GaAlNP in #160, at a pressure of 4 GPa
functional: hybrid DFT (HSE06)
calculated band gap: 0.00 eV